Simulation summary

* Si–O bond-breaking step in the wet etching of SiO₂ (modeled by the Si(OSiH₃)₂(OH)-OH cluster) by aqueous HF with H₃PO₄, 3 further explicit waters, etchant at 1 mol/L, its parts already together, associative path: B3LYP-D4/C-PCM (remark: this method missed its lab check) Gibbs energy rise at 25 °C (between the two points that set ωB97M-V's barrier) 61.0 kJ/mol
* aqueous cleavage of the Si-O bond of Si(CH=CH2)(CH3)2-OSiH3 (a cluster model of a silylated oxide or low-k film) by acid hydrolysis with H3O⁺, 3 further explicit waters, etchant at 1 mol/L, direct path with no adduct: B3LYP-D4/C-PCM (remark: this method missed its lab check; probably too high, as the hydronium must stay beside the bond) Gibbs energy rise at 25 °C (between the two points that set ωB97M-V's barrier) 97.8 kJ/mol
* the aqueous oxidation of the Si-H bond of Si(SiH3)F2-H (a cluster model of silicon) by H2O2 with HF, 3 further explicit waters, etchant at 1 mol/L, its parts already together, multistep oxidation: B3LYP-D4/C-PCM (remark: this method missed its lab check) Gibbs energy rise at 25 °C (between the two points that set ωB97M-V's barrier) 75.2 kJ/mol
* the aqueous oxidation of the Si-C bond of Si(OH)F2-CH2SiH3 (a cluster model of SiC or SiCO) by H2O2, 3 further explicit waters, etchant at 1 mol/L, multistep oxidation: B3LYP-D4/C-PCM (remark: this method missed its lab check) Gibbs energy rise at 25 °C (between the two points that set ωB97M-V's barrier) 115.4 kJ/mol
* aqueous cleavage of the Si-O bond of Si(OH)3-OGe(OH)3 (a cluster model of SiGe's oxide) by two HF, 3 further explicit waters, etchant at 1 mol/L, its parts already together, associative path: B3LYP-D4/C-PCM (remark: this method missed its lab check; a lower path may exist) Gibbs energy rise at 25 °C (between the two points that set ωB97M-V's barrier) 44.0 kJ/mol
* the aqueous oxidation of the Si-Ge bond of SiH(GeH3)2-GeH3 (a cluster model of SiGe) by H2O2 with NH3, 3 further explicit waters, etchant at 1 mol/L, its parts already together, multistep oxidation: B3LYP-D4/C-PCM (remark: this method missed its lab check; ωB97M-V's barriers for Ge and SiGe are far above those from measured etch rates) Gibbs energy rise at 25 °C (between the two points that set ωB97M-V's barrier) 82.1 kJ/mol
* B–O bond cleavage in B(OH)₂-OSi(OH)₃ (a borosilicate glass cluster model) by OH⁻ in aqueous solution, no further explicit waters, etchant at 1 mol/L, associative path: B3LYP-D4/C-PCM (remark: this method missed its lab check; with so few waters the barrier may be far off) Gibbs energy rise at 25 °C (between the two points that set ωB97M-V's barrier) 48.5 kJ/mol
* aqueous cleavage of the Ti-N bond of Ti(OOH)(OH)2-NHTi(OH)3 (a cluster model of titanium nitride in peroxide) by HO2⁻ (keeping its O-O bond), 3 further explicit waters, etchant at 1 mol/L, a path on which the metal first binds the new group: B3LYP-D4/C-PCM (remark: this method missed its lab check; the metal has fewer neighbors than in many solids, so may react far more easily than its film; the metal may hold too few waters; ωB97M-V's barriers on metals are below measured ones; forms with a further bridge, which can be much lower, were left out) Gibbs energy rise at 25 °C (between the two points that set ωB97M-V's barrier) 43.7 kJ/mol